DFT results

## AuBaP$_3$Si$_2$ in P2$_1$/m
DFT (PBEsol) results
direction-averaged hole mass m$_h$ (harmonic mean): 0.431 mₑ
Voigt–Reuss–Hill shear modulus: 22.49 GPa
polycrystalline Young's modulus (Hill): 57.40 GPa
ν (Hill average): 0.276
longitudinal sound velocity v$_l$ (polycrystalline): 3.780 km/s